Computed values

compound, space group, system, functional, remark, result
electron-attachment-induced cleavage of vapor-phase TaOBr into neutral TaBr and the atomic oxygen anion, -, -, B2GP-PLYP-D3(BJ)//ωB97X-D3(BJ), not checked against measurements; a ground state's spin is unsure; spin-contaminated, 0 K thermochemical threshold energy 6.81 eV
"a 2-atom Ag cluster on a free monolayer of MoS2, with one top S in 16 missing", -, lowest heaped or upright form, r2SCAN+rVV10, -, minimum Ag–Ag distance within the cluster 2.55 Å; shortest distance to a surface S atom 2.49 Å; net Bader charge of the cluster 0.15 e; Hirshfeld net spin population N↑ − N↓ of the cluster 0.0 Bohr magnetons; cluster/support interaction energy with the isolated cluster kept at its adsorbed geometry (positive for attraction) 0.90 eV
α-Al2O3, R-3c, "C on Al's site, charge +2, spin 1/2, about C1 symmetry, nucleus: Al with 6 O at 1.85 to 1.97 Å, 3.36 Å from the atom with the most spin", HSE06, -, quadrupole coupling constant C_Q(²⁷Al) 1.98 MHz; nuclear quadrupole coupling asymmetry η 0.57; Voronoi spin population of the atom 0.000 electrons; s-orbital spin population in the atom's PAW sphere -0.001 electrons; spin-up minus spin-down p occupation in the atom's PAW sphere -0.001 electrons
intermediate in the aqueous cleavage of the Si-O bond of Si(OH)3-OAl(OH)2(H2O) (a cluster model of a silicate of Al) by F⁻, -, "3 further explicit waters, etchant at 1 mol/L, associative path; at this point: adduct", ωB97M-V/SMD//B3LYP-D4, -, Wiberg bond index (WBI) for the Si-O bond to the departing group 0.43; IAO-derived charge of the silicon center 1.92 e; IAO atomic charge on the departing O atom -0.88 e; Si-F Wiberg bond order (new bond) 0.49
Mo((CH3)3CN)2(N(CH3)2)2 adsorbed on Mo(110) precovered with 9.1 H per nm², -, cell cross-section 1.75 nm^2, rev-vdW-DF2, -, Bader net charge Q_ads -1.44 e; work function shift upon adsorption -1.22 eV; largest harmonic frequency of the adsorbed species 3070 cm-1
O3 adsorbed on the Cu (111) facet, -, -, detailed balance with unit sticking on r2SCAN+rVV10//rev-vdW-DF2, "the same calculation in rev-vdW-DF2 missed its lab check on binding energies; some starts fell apart, so it may be short-lived", log10 of the rate constant for desorption in s⁻¹ at 200 °C -14.6; log10 of the rate constant for desorption in s⁻¹ at 300 °C -9.1; log10 of the rate constant for desorption in s⁻¹ at 400 °C -5.3
gas-phase ion-pair formation e⁻ + SiMe3(NHMe) → SiMe2(NHMe)⁺ + CH3⁻ + e⁻, -, -, PBE0-D3(BJ)//ωB97X-D3(BJ), not checked against measurements, 0 K thermochemical threshold energy 9.36 eV
GaN (0001) face bearing H2O on one in four first-layer Ga atoms and OH on all the others, -, "etch step *Ga + *OH + HF(g) + H2O(g) → *Ga-F + H2O(g) + H2O(g) (HF turning OH into H2O, with H2O as the proton's relay), 1.05 nm^2 surface supercell", ωB97M-V//r2SCAN+rVV10, "not checked against measurements; a barrierless path may exist; a lower path may exist; the polar slab has an unscreened field; the surface is metastable, as it has a lower form", "apparent activation barrier relative to the separated reactants -0.65 eV; activation energy of the reverse reaction, measured from an intermediate 0.53 eV"
gas-phase dissociative ionization e⁻ + MgCl(NHtBu) → MgCl⁺ + NHtBu + 2 e⁻, -, -, r2SCAN-D4//ωB97X-D3(BJ), not checked against measurements, 0 K thermochemical threshold energy 10.83 eV
gas-phase dissociative ionization e⁻ + BMe2(OH2) → BMe(OH2)⁺ + CH3 + 2 e⁻, -, -, B2GP-PLYP-D3(BJ)//ωB97X-D3(BJ), not checked against measurements, 0 K thermochemical threshold energy 9.50 eV
"bare Al(111) following hydrogen adsorption, 3.6 × 10¹⁴ cm⁻² H added", -, "reaction H(g) → H(surface), 0.83 nm^2 surface supercell", RPBE//r2SCAN+rVV10, r2SCAN+rVV10 missed its lab check, mean energy change of the reaction on going from zero to this coverage -1.92 eV
amorphous SiO2 with 4.1 OH/nm², -, "band of the antisymmetric C-H stretch of CH3 bonded to O (4 modes per cell) at the reacting site after the step O-H* + Si(nPr)(OMe)3 → O-Si(nPr)(OMe)2* + MeOH, supercell cross-section 1.5 nm²", PBEsol, "one small patch, and a learned potential made the glass; the product may have lower forms", average length of the stretching bonds 1.103 Å
In-Zn-O in the amorphous phase (In:Zn at. ratio 2:1), -, "Zn atom (with a share of the trapped electrons; neighbours O at 2.02, 2.04 and 2.11 Å; nearest metal In at 2.65 Å; 3.28 Å from the defect) at interstitial H (charge -1; as a hydroxyl; nearest metals In at 2.5 Å, Zn at 2.6 Å, In at 2.7 Å, In at 2.9 Å and In at 2.9 Å)", LAK ΔSCF on r2SCAN geometries, "not checked against measurements; a learned potential made the glass; it may ionize in a larger cell; metals trap two of the electrons, and in HSE06 such forms are almost never as stable as charge +1; includes a lasting rearrangement of the glass; without the cell's charged background, about 0.2 eV higher per unit of positive charge", Zn 2p core-level binding energy shift relative to the Zn average in the defect-free film -0.01 eV
gas-phase abstraction Cu(iPr-amd) + OH → Cu(CH3CH(CH3)NC(CH3)NC(CH3)CH3) + H2O, -, "iPr-amd: N,N'-diisopropylacetamidinate", PBE0-D3(BJ)//ωB97X-D3(BJ), the same calculation in ωB97M-V missed its lab check on transition metals' reaction enthalpies, enthalpy change of the reaction at 298 K -161.6 kJ mol⁻¹
pyrrole adsorbed on bare Co(0001), -, "molecular adsorption, coverage 1.19 nm⁻²", rev-vdW-DF2, the same calculation in r2SCAN+rVV10 missed its lab check, adsorption energy (negative if bound) -1.37 eV
"aqueous conversion of [Zr(C6H5O7)(OH)(H2O)4] (square antiprismatic, singlet, ligand bound by 1 alcohol O and 2 carboxyl O, protonated at carboxyl O) to [Zr(C6H5O7)(OH)(H2O)3] (capped octahedral, singlet, ligand bound by 1 alcohol O and 2 carboxyl O, protonated at carboxyl O)", -, "balanced by liquid water; ligand, in any protonation state: citrate", ωB97M-V/SMD//B3LYP-D4 with no outer waters, not checked against measurements, standard ΔG at 25 °C -1.0 kJ mol⁻¹